rhombohedral NaCe$_{3}$Br$_{8}$ (space group R$\bar{3}$m) by r²SCAN+U -> ΔE$_{f}$ -2.02 eV/atom
monoclinic BaIn$_{11}$Ga (space group C2/m) by r²SCAN -> elastic modulus c$_{46}$ -0.7 GPa